First-principles data

* amorphous Al2O3 with 7.2 OH/nm², reaction WCl5 → WCl4* + Cl*, slab cell with a surface area of 1.11 nm²: r2SCAN+rVV10 (remark: an unconfirmed saddle; one patch of a glass that a learned potential made; other bonds change too; the slab has a lower form) W-O distance at the transition state (a bond that the reaction forms) 1.75 Å, Cl-Al distance at the transition state (a bond that the reaction forms) 2.28 Å, W-Cl distance at the transition state (a bond that the reaction breaks) 3.44 Å, lower bound on the transition state's imaginary frequency 38 cm-1
* bare NiSi(010), in the setting Pnma, whose b is the shortest axis, surface Ni atom (bonded to 4 Si, and to Br of the adsorbate; 0.2 Å above the adsorbate-free surface's top heavy atom) beside intact adsorbed HBr, coverage 0.89 per nm²: r2SCAN ΔSCF on r2SCAN+rVV10 geometries (remark: its lab check passed, but had no case like this; the thin slab distorts; the surface is metastable, as it has a lower form; its calibration, in a metal, may not carry over; at best metastable, as a reacted form is lower) core-level Ni 2p3/2 binding energy (from the Fermi level, calibrated to one measured line) 852.88 eV
* C54 TiSi2(001) / about 5 Å of melt-quenched TaN / C54 TiSi2(001) junction, the lowest in energy of 3 small samples, listed from the bottom up, close-packed rows parallel, with a the shortest axis and c the longest: DFT-r2SCAN (remark: a learned potential made the glass; the film is partly ordered; the film has reacted with the leads) net Bader charge per area of the lower TiSi2 -0.8 e/nm², net Bader charge per area of the TaN -0.9 e/nm², net Bader charge per area of the upper TiSi2 1.7 e/nm²
* wz-AlN:Sr,Hf with 25% Sr and 25% Hf as percentages of all cation sites, fully relaxed Al24Sr12Hf12N48 supercell, one special quasi-random structure: DFT (LDA) (remark: not checked against measurements) lattice constant a 3.423 Å, lattice constant c 5.198 Å